Simulation summary

Calculations on trigonal LiCu2S2(20-21) [P-3m1, #164] with r2SCAN yield a work function of 5.05 eV.
Calculations on triclinic Sr2FeIrO6(100) [P-1, #2] with r2SCAN yield a work function of 3.49 eV.
With r2SCAN, we obtain for orthorhombic HfZnAl(121) [Imma, #74] a work function of 4.07 eV.
With r2SCAN, we obtain for cubic Gd3GaN(110) [Pm-3m, #221] a work function of 2.66 eV.
With r2SCAN+rVV10, we obtain for orthorhombic La2Ni2Ag(151) [Cmmm, #65] (spin-unpolarized) a work function of 2.87 eV.
Calculations on the (10-1) surface of Nb2Te2S [P21/m] with r2SCAN+rVV10 yield a work function of 4.56 eV.
Calculations on tetragonal Mo2MnB2(211) [P4/mbm, #127] with r2SCAN yield a work function of 4.39 eV.
With r2SCAN, we obtain for orthorhombic NaSr2Ga7(001) [C222, #21] a work function of 2.95 eV.
With r2SCAN, we obtain for orthorhombic GdCdIn2(221) [Cmcm, #63] a work function of 3.88 eV.
With r2SCAN, we obtain for cubic V6FeAl(312) [Pm-3, #200] a work function of 3.91 eV.
Measurements on Cr5B3 (I4/mcm) find a work function of 2.74 eV (298 K). With r2SCAN, we obtain for tetragonal Cr5B3(001) [I4/mcm, #140] (spin-unpolarized) a work function of 4.75 eV.
Calculations on orthorhombic Ti3ON(010) [Imm2, #44] with LDA yield a work function of 3.39 eV.
Calculations on monoclinic Fe5Ni7(312) [C2/m, #12] with r2SCAN yield a work function of 4.96 eV.
Calculations on the (221) surface of CeRh3B [Pm-3m] with r2SCAN+rVV10 yield a work function of 3.86 eV.
With r2SCAN, we obtain for the (110) surface of B2 FeRh [Pm-3m] a work function of 4.79 eV.
Calculations on tetragonal Pt8Cd(301) [I4/mmm, #139] with r2SCAN yield a work function of 5.44 eV.
Calculations on cubic Nb6GaSn(201) [Pm-3, #200] with r2SCAN yield a work function of 3.98 eV.
With r2SCAN, we obtain for tetragonal La2Pd5Ge2(112) [P4/mmm, #123] a work function of 3.88 eV.
Calculations on the (110) surface of Heusler Ni2TiGa [Fm-3m] (no spin) with PBEsol yield a work function of 4.37 eV.
With r2SCAN+rVV10, we obtain for hexagonal Zr5CuPb3(11-22) [P6_3/mcm, #193] a work function of 3.88 eV.
With r2SCAN+rVV10, we obtain for the (10-10) surface of Lu5NiPb3 [P63/mcm] (no spin) a work function of 4.19 eV.
Calculations on tetragonal SrTa2Ir2(001) [I4/mmm, #139] with r2SCAN yield a work function of 2.48 eV.
With r2SCAN, we obtain for the (001) surface of CaSc2Au3 [P4/mmm] a work function of 2.40 eV.
Calculations on the (111) surface of ZrAsS [P4/nmm] with r2SCAN+rVV10 yield a work function of 3.81 eV.
Calculations on tetragonal Zr4CoPd(100) [I422, #97] with r2SCAN yield a work function of 3.66 eV.
With r2SCAN, we obtain for cubic Cu7Al(110) [Fm-3m, #225] a work function of 4.46 eV.
Calculations on monoclinic K5Bi4(100) [C2/m, #12] with r2SCAN+rVV10 yield a work function of 2.16 eV.
Calculations on rhombohedral Ac3Rh2(01-12) [R-3c, #167] with r2SCAN yield a work function of 2.51 eV.
Calculations on the (221) surface of Nb4GaB [P4/mcc] with r2SCAN yield a work function of 4.06 eV.
Calculations on the (35-81) surface of W6Mo [R-3] with r2SCAN yield a work function of 4.26 eV.
Calculations on the (210) surface of HfPtSi [Pnma] with r2SCAN yield a work function of 4.42 eV.
Calculations on tetragonal Ruddlesden–Popper La4310(110) with r2SCAN yield a work function of 5.06 eV.